DFT results

PBEsol+DMFT at 600 K run on pyroxene CaMnGe2O6 finished: magnetic ions' share of the states at the poorer edge of the gap by DMFT, taken as 0 if there is no gap or a wide band sets it = 1 %, mean lasting moment of the Mn atoms by DMFT = 4.8 μB
PBEsol run on K3Rh6Ge2Sb4 (I4/mmm, No. 139) finished: density = 6.56 g/cm³, states at Fermi level = 0.28 per eV per atom
LDA run on Mg8Zr2As3Se7 (P-6m2) finished: volume = 19.6 Å³/atom
PET-OMat, harmonic, on a structure that the potential relaxed and DFT didn't run on SrCoTe2O6 (P21, No. 4) finished: lowest optical phonon at Γ (negative if imaginary) by a learned potential = 67 cm⁻¹, highest phonon at Γ without the LO shift by a learned potential = 703 cm⁻¹, lowest phonon among the waves that double the cell (negative if imaginary) by a learned potential = 24 cm⁻¹, most imaginary phonon (negative, or 0 if there is none) by a learned potential = 0 cm⁻¹, top of the phonon spectrum by a learned potential = 714 cm⁻¹, mean phonon frequency by a learned potential = 288 cm⁻¹
r2SCAN+U+rVV10 run on AgMnCl3 (R-3) finished: formation energy = -1.21 eV/atom
HSE06 run on LiBi2SbO6 (R3, No. 146) finished: calculated band gap = 4.48 eV
r2SCANh run on Lu3Ta2O9(OH) (Pc, No. 7) finished: magnetic moment = 0.00 μB/atom
r2SCAN run on Mn3Cu3Ga2 (P-6m2, No. 187) finished: calculated band gap = 0.00 eV